Computed values

## C$_{6}$H$_{8}$Li$_{2}$O$_{4}$ [#2]
r2SCAN+rVV10 results
elastic modulus c$_{11}$: 32.8 GPa
elastic modulus c$_{12}$: 17.4 GPa
elastic modulus c$_{13}$: 4.3 GPa
elastic modulus c$_{22}$: 45.6 GPa
elastic modulus c$_{23}$: 6.2 GPa
elastic modulus c$_{33}$: 24.1 GPa

## Y$_{2}$Ag$_{7}$Al$_{3}$ [#10]
r²SCAN results
bulk modulus B$_{0}$: 97 GPa